First-principles data

We ran rev-vdW-DF2 on the band of the scissor of NH2 bonded to Hf and Si (mixed with the scissor of NH2 bonded to Hf; 3 modes per cell) at the reacting site before the step N-HfCl(NH2)2* + NH3 → N-Hf(NH2)3* + HCl (earlier: HfCl4 binds at N-H and loses Cl as HCl, then NH3 replaces the grafted group's Cl with NH2, releasing HCl (twice)) on β-Si3N4(0001) (NH2: 6.0 nm⁻², NH: 6.0 nm⁻²) (cell covering 1.5 square nanometres) (remark: such values missed their lab check in r2SCAN+rVV10) and found that its harmonic wavenumber (intensity-weighted mean) is 1527 cm-1.
When H interstitial in amorphous Ga-Sn-Zn-O (Ga:Sn:Zn = 1:2:4) (averaged over 3 sites with neighbourhood 1 Ga + 1 Zn) is calculated with HSE06 (remark: a learned potential made the glass; not checked against measurements), the lowest single-hop barrier (charge -1, H moves among the metals) is 1.08 eV.
When the reaction AlH3(N(CH3)3)* → AlH3* + N(CH3)3* on Al-terminated θ-CuAl2(001) precovered with 1.1 iPr-amd per nm² (1.83 nm² cell, iPr-amd: N,N'-diisopropylacetamidinate) is calculated with rev-vdW-DF2 (remark: this method missed its lab check on clean surfaces' barriers; the clean surface's cell may differ in width), the energy of the transition state less that on the clean surface, both relative to the gas is 0.21 eV.
When a W_i center in monoclinic hafnia (total magnetization (μB): 1 for q = +1, 0 for q = 0) is calculated with HISS (remark: the spin is unsure), the mass-weighted displacement ΔQ between the charge states (+1/0) is 2.74 amu^½ Å and the largest displacement of an atom between the charge states (+1/0) is 0.15 Å.
When a nearest-neighbor Si_Y–Ge_Y pair in C-type yttria (charge +1, spin 1/2, on the Y site with 6 O at a mean 2.28 Å and the Y site with 6 O at a mean 2.28 Å, about C1 symmetry, nucleus: Si with 4 O at 1.66 to 1.69 Å, part of the defect, 3.97 Å from the atom with the most spin) is calculated with HSE06 (remark: this charge is never the stable one; the isotropic part lacks core polarization), the principal ²⁹Si hyperfine value (smallest in size) is -0.45 MHz, the principal ²⁹Si hyperfine value (middle in size) is -0.94 MHz and the principal ²⁹Si hyperfine value (largest in size) is -1.18 MHz.
We ran PBEsol on the band of the bend of OH bonded to Si (4 modes per cell) at the reacting site after the step O-H* + MoO2Cl2 → O-MoO2Cl* + HCl on Si(111) with a full monolayer of OH groups in on-top sites (cell covering 1.2 square nanometres) (remark: an idealized termination; the product may have lower forms) and found that its harmonic wavenumber (intensity-weighted mean) is 936 cm-1.
We ran r²SCAN+rVV10 on a C atom (bonded to O and Mo, and to N of the surface; C-O 1.29 Å, C-Mo 2.20 Å, C-surface N 1.44 Å) of intact adsorbed Mo(CO)6 on bare AlN(10-10) (coverage 1.08 per nm²) (remark: a bond of the surface opens) and found that its height above the adsorbate-free surface's top heavy atom is 1.4 Å.
When Ni(CH3NC(CH3)NCH2) adsorbed on Ni/Si-terminated NiSi(010) (axes b < a < c) is calculated with rev-vdW-DF2 (remark: this method missed its lab check), the formation energy (against Ni(s), CH4(g), NH3(g) and H2(g)) is 1.92 eV.
When an M-phase (P21/c) Hf0.5Zr0.5O2 (-111) film with 6 layers of metal ions and vacuum on both sides (Hf/Zr alternating plane by plane, clean surfaces, 1 substitutional Be at Hf sites with 1 O vacancy in a 44 Å² lateral cell, dopants in the surface cation layer) is calculated with r²SCAN+rVV10 (remark: not checked against measurements; the k-mesh can miss a band edge), the ionisation energy (face near the dopants) is 7.03 eV, the ionisation energy (far face) is 6.77 eV, the electron affinity (face near the dopants) is 3.14 eV, the electron affinity (far face) is 2.88 eV and the calculated band gap (counting any surface states) is 3.89 eV.
When a nearest-neighbor Sc_Hf–N_O pair in HfZrO4 (HZO) (Pc) (polar orthorhombic phase, Hf and Zr in alternate (001) planes, charge +3, at a 3-fold site of O, C1 symmetry, local vibrational mode: the highest of 2) is calculated with r2SCAN (remark: its lab check passed, but had no case like this), the harmonic wavenumber is 1121 cm-1 and the harmonic wavenumber (¹⁵N in place of ¹⁴N at the defect's N) is 1098 cm-1.
When an O atom (bonded to 2 In and 1 Ga; to 2 In and 2 Ga without the defect; 3.94 Å from the defect) at an O vacancy with one H 4.3 Å away (charge -1; as H on metal; the missing O was bonded to 2 In and 1 Ga; the metals nearest to the vacant site are In at 1.8 Å, In at 2.0 Å, In at 2.2 Å, In at 2.3 Å and In at 3.8 Å) in amorphous In-Ga mixed oxide with a molar In-to-Ga ratio of 2:1 is calculated with LAK on r²SCAN geometries (remark: such values missed their lab check; a learned potential made the glass; it may ionize in a larger cell; metals trap two of the electrons, and in HSE06 such forms are almost never as stable as charge +1), the quadrupole coupling C_Q of ¹⁷O is 2.67 MHz.
When the gas-phase dissociative ionization e⁻ + SbH(iPr)2 → SbH(iPr) + iPr⁺ + 2 e⁻ is calculated with PBE0-D3(BJ)//ωB97X-D3(BJ) (remark: not checked against measurements), the thermochemical threshold energy at 0 K is 9.46 eV.
We ran r²SCAN ΔSCF on r²SCAN+rVV10 geometries on a Cl atom (bonded to Mo, and to Si of the surface) of intact adsorbed MoO2Cl2 on bare Si0.5Ge0.5(100), with buckled dimers (p(2×2)) (coverage 0.82 per nm²) (remark: not checked against measurements; one random arrangement of the alloy; at best metastable, as a reacted form is lower) and found that its initial-state part of the Cl 2p3/2 shift (relative to Cl bonded to Mo in gaseous MoO2Cl2) is 0.38 eV.
We ran r2SCAN on P on Ta's site in amorphous Ir45Ta55 (mean over sites) (remark: not checked against measurements; a learned potential made the glass; some hops end in hardly any well; only 2 sites gave a value; sites were chosen for an easy hop of the host's atom) and found that its barrier to hop into a neighbouring Ta vacancy is 0.67 eV.
When Cl on Te's site next to a vacancy of Cd in zinc-blende CdTe (F-43m) (charge -1, C3v symmetry, atom: the defect's Cl, with 3 Cd as neighbours) is calculated with RPBE at r²SCAN's lattice, the single-atom (Einstein) wavenumber (stiffest axis, with all other atoms held, 64-site cell, one k-point) is 133 cm-1.
When an Sb atom occupying an W site in amorphous W39Si23N38 (averaged over sites) is calculated with r2SCAN (remark: not checked against measurements; a learned potential made the glass; some hops differ from the host atom's; sites were chosen for an easy hop of the host's atom), the binding energy to a neighbouring W vacancy (positive if they attract) is 0.62 eV and the activation energy of the vacancy hop relative to W's own (barrier difference less binding) is -1.08 eV.
When dissociative electron ionisation of isolated WCl5(NiPr2) (products: WCl5, rearranged NiPr2⁺, 2 e⁻) is calculated with PBE0-D3(BJ)//ωB97X-D3(BJ) (remark: not checked against measurements), the thermochemical threshold energy at 0 K is 6.48 eV.
When a Na_i center in triclinic Ge4Se3S (P-1) (ordered phase of the alloy) is calculated with HSE06, the distance from the Na atom to its nearest neighbour, S (charge +1) is 2.51 Å.
We ran rev-vdW-DF2 on the reaction Pt(CH2CHCH2)2* → Pt(CH2CHCH2)* + CH2CHCH2* on Si-terminated PtSi(011) (axes b < a < c) precovered with 3.8 CH2CHCH2 per nm² (1.58 nm² of surface per periodic cell) (remark: this method missed its lab check on clean surfaces' barriers; the layer rearranges into a higher form than its reference, and a lower one may exist; any barrier to entering the layer is left out; no saddle, and the path may rise further) and found that its energy of the proposed path's top relative to the gas-phase reactant is -1.92 eV.
When a shorted capacitor of polar (Pca21) Hf0.5Zr0.5O2 (001) between Ti-ended TiN(111) electrodes (8 cation planes thick, ordered alloy, rock-salt TiN strained to fit the film, abrupt single-domain model, polarization counted from cubic fluorite, with 1/2 O removed and 1/2 F added for each outermost cation at its top interface, polarized toward the top interface, at the interface that the polarization points toward) is calculated with r²SCAN+rVV10 (remark: not checked against measurements; the film reconstructed here), the areal density of contacts from the film's Hf to the electrode's Ti is 12.6 per nm², the shortest length of contacts from the film's Hf to the electrode's Ti is 2.89 Å, the mean length of contacts from the film's Hf to the electrode's Ti is 3.20 Å, the areal density of contacts from the film's Zr to the electrode's Ti is 13.9 per nm², the shortest length of contacts from the film's Zr to the electrode's Ti is 2.96 Å and the mean length of contacts from the film's Zr to the electrode's Ti is 3.33 Å.
When Ba-substituted Pbca Hf0.5Zr0.5O2 (antipolar orthorhombic), Ba/(all cations) = 3.12%, compensating O vacancy site fraction = 1.56% (epitaxially strained to the (111) plane of the polar phase at -1% biaxial strain, in its own lowest-energy orientation, single Zr16Hf15BaO63 SQS) is calculated with LDA (remark: not checked against measurements), the energy relative to the polar Pca21 film is -20.9 meV per formula unit.
When a surface O atom (bonded to H and 2 Al, and to Al of the adsorbate; donating 2 H bonds to O; 0.1 Å above the adsorbate-free surface's top heavy atom) beside the adsorbed product of the step O-H* + AlH3(NEtMe2) → O-AlH2(NEtMe2)* + H2 on hydroxyl-terminated α-Al2O3(0001) at a bridging OH coverage of 15.3 nm⁻² (coverage 0.73 × 10¹⁴ cm⁻²) is calculated with PBEsol ΔSCF on r²SCAN+rVV10 geometries (remark: its lab check passed, but had no case like this; the product may have lower forms), the core-level O 1s binding energy (from the vacuum level of the adsorbate-free surface, calibrated to one measured line) is 535.97 eV and the core-level O 1s binding-energy shift (relative to the substrate's own line) is 1.63 eV.
We ran DD-r²SCAN on a nearest-neighbor Ge_Si–B_C pair in 4H-silicon carbide (lowest-energy configuration for each charge state) (remark: not checked against measurements) and found that its relaxation volume (charge 0) is 7.5 Å³, its slope of the formation energy with tensile biaxial strain in the (001) plane (charge 0) is -157 meV/%, its slope of the formation energy with tensile strain under uniaxial stress along [100] (charge 0, minimum over orientations) is -95 meV/% and its slope of the formation energy with tensile strain under uniaxial stress along [100] (charge 0, maximum over orientations) is -1 meV/%.
We ran HSE06 on a nearest-neighbor F_O–Al_Ti pair in anatase (titanium dioxide) (charge +1, spin 1/2, about C1 symmetry, nucleus: O with 3 Ti at 1.92 to 1.99 Å, 2.73 Å from the atom with the most spin) (remark: a lower, rearranged state exists) and found that its isotropic ¹⁷O hyperfine coupling a is -8.35 MHz, its axial ¹⁷O hyperfine coupling b (A∥ = a + 2b) is -6.13 MHz, its quadrupole coupling eQVzz/h of ¹⁷O is -1.17 MHz, its field-gradient asymmetry η is 0.77, its net spin on the atom (in its Voronoi cell) is 0.034 electrons and its net s spin on the atom (in its PAW sphere) is 0.001 electrons.